Computed values

Compound	Symmetry	Functional	Polycrystalline transverse sound velocity [km s⁻¹]	Debye temperature derived from elastic moduli [K]
Ga3AlSeTe2S3	Cm, monoclinic	PET-OMat-S (machine-learned potential)	2.057	225.9
Ti2CrN	P-3m1, trigonal	PBEsol	3.509	510.1